r2SCAN + spin-orbit coupling predicts that n-type conduction in K4GeO4 [P-1, #2] has a Seebeck coefficient at room temperature and a carrier concentration of 1e+18 cm⁻³ of -394 μV/K, a Seebeck coefficient at room temperature and a carrier concentration of 1e+19 cm⁻³ of -204 μV/K and a Seebeck coefficient at room temperature and a carrier concentration of 1e+20 cm⁻³ of -64 μV/K. HSE06 + spin-orbit coupling gives n-type conduction in TiInF5 [Immm, #71] a Seebeck coefficient at room temperature and a carrier concentration of 1e+18 cm⁻³ of -751 μV/K, a Seebeck coefficient at room temperature and a carrier concentration of 1e+19 cm⁻³ of -552 μV/K, a Seebeck coefficient at room temperature and a carrier concentration of 1e+20 cm⁻³ of -354 μV/K and a Seebeck coefficient at room temperature and a carrier concentration of 1e+21 cm⁻³ of -156 μV/K. r2SCAN + spin-orbit coupling predicts that n-type conduction in Al10ZnO16 [R3m, #160] has a Seebeck coefficient at room temperature and a carrier concentration of 1e+18 cm⁻³ of -378 μV/K, a Seebeck coefficient at room temperature and a carrier concentration of 1e+19 cm⁻³ of -190 μV/K and a Seebeck coefficient at room temperature and a carrier concentration of 1e+20 cm⁻³ of -57 μV/K. r2SCAN + spin-orbit coupling predicts that n-type conduction in Bi2YLi3 [P-3m1, #164] (remark: The undoped crystal's own electrons and holes change the coefficient by 10 μV/K or more up to 10²¹ per cm³ at 300 K, up to 10²¹ at 600 K and up to 10²¹ at 900 K, and the second set's often at heavier doping and lower temperature too. Those values hang on the overlap, and on giving electrons and holes the same relaxation time. r2SCAN can close a real gap. HSE06 gives these bands no gap) has a Seebeck coefficient at room temperature and a carrier concentration of 1e+18 cm⁻³ of -18 μV/K, a Seebeck coefficient at room temperature and a carrier concentration of 1e+19 cm⁻³ of -19 μV/K, a Seebeck coefficient at room temperature and a carrier concentration of 1e+20 cm⁻³ of -25 μV/K and a Seebeck coefficient at room temperature and a carrier concentration of 1e+21 cm⁻³ of -41 μV/K. r2SCAN + spin-orbit coupling predicts that holes in SrCa5O6 [C2/m] has a Seebeck coefficient at room temperature and a carrier concentration of 1e+18 cm⁻³ of 652 μV/K, a Seebeck coefficient at room temperature and a carrier concentration of 1e+19 cm⁻³ of 454 μV/K, a Seebeck coefficient at room temperature and a carrier concentration of 1e+20 cm⁻³ of 265 μV/K and a Seebeck coefficient at room temperature and a carrier concentration of 1e+21 cm⁻³ of 112 μV/K. r2SCAN + spin-orbit coupling predicts that n-type conduction in ordered GaSb0.5P0.5 [I-42d, #122] has a Seebeck coefficient at room temperature and a carrier concentration of 1e+18 cm⁻³ of -469 μV/K, a Seebeck coefficient at room temperature and a carrier concentration of 1e+19 cm⁻³ of -276 μV/K, a Seebeck coefficient at room temperature and a carrier concentration of 1e+20 cm⁻³ of -117 μV/K and a Seebeck coefficient at room temperature and a carrier concentration of 1e+21 cm⁻³ of -43 μV/K. r2SCAN + spin-orbit coupling gives n-type conduction in PtLa2O4 [Cmce, #64] (remark: The undoped crystal's own electrons and holes change the coefficient by 10 μV/K or more up to 10¹⁸ per cm³ at 600 K and up to 10¹⁹ at 900 K, and the second set's often at heavier doping and lower temperature too. Those values hang on the gap, and on giving electrons and holes the same relaxation time. r2SCAN usually makes a gap too narrow. HSE06 gives these bands a gap of 1.76 eV) a Seebeck coefficient at room temperature and a carrier concentration of 1e+18 cm⁻³ of -666 μV/K, a Seebeck coefficient at room temperature and a carrier concentration of 1e+19 cm⁻³ of -467 μV/K, a Seebeck coefficient at room temperature and a carrier concentration of 1e+20 cm⁻³ of -267 μV/K and a Seebeck coefficient at room temperature and a carrier concentration of 1e+21 cm⁻³ of -62 μV/K. HSE06 + spin-orbit coupling gives n-type conduction in Th2N2S [P-3m1, #164] a Seebeck coefficient at room temperature and a carrier concentration of 1e+18 cm⁻³ of -432 μV/K, a Seebeck coefficient at room temperature and a carrier concentration of 1e+19 cm⁻³ of -239 μV/K, a Seebeck coefficient at room temperature and a carrier concentration of 1e+20 cm⁻³ of -89 μV/K and a Seebeck coefficient at room temperature and a carrier concentration of 1e+21 cm⁻³ of -40 μV/K. r2SCAN + spin-orbit coupling gives free holes in AsOF3 [P1, #1] a Seebeck coefficient at room temperature and a carrier concentration of 1e+18 cm⁻³ of 695 μV/K, a Seebeck coefficient at room temperature and a carrier concentration of 1e+19 cm⁻³ of 497 μV/K, a Seebeck coefficient at room temperature and a carrier concentration of 1e+20 cm⁻³ of 302 μV/K and a Seebeck coefficient at room temperature and a carrier concentration of 1e+21 cm⁻³ of 123 μV/K. HSE06 + spin-orbit coupling predicts that n-type conduction in InAgF4 [P21/c, #14] has a Seebeck coefficient at room temperature and a carrier concentration of 1e+18 cm⁻³ of -398 μV/K, a Seebeck coefficient at room temperature and a carrier concentration of 1e+19 cm⁻³ of -208 μV/K and a Seebeck coefficient at room temperature and a carrier concentration of 1e+20 cm⁻³ of -65 μV/K. HSE06 + spin-orbit coupling gives free holes in PtTiSi [F-43m, #216] a Seebeck coefficient at room temperature and a carrier concentration of 1e+18 cm⁻³ of 619 μV/K, a Seebeck coefficient at room temperature and a carrier concentration of 1e+19 cm⁻³ of 421 μV/K, a Seebeck coefficient at room temperature and a carrier concentration of 1e+20 cm⁻³ of 230 μV/K and a Seebeck coefficient at room temperature and a carrier concentration of 1e+21 cm⁻³ of 80 μV/K. HSE06 + spin-orbit coupling gives n-type conduction in w-BN [P63mc, #186] a Seebeck coefficient at room temperature and a carrier concentration of 1e+18 cm⁻³ of -437 μV/K, a Seebeck coefficient at room temperature and a carrier concentration of 1e+19 cm⁻³ of -244 μV/K and a Seebeck coefficient at room temperature and a carrier concentration of 1e+20 cm⁻³ of -86 μV/K.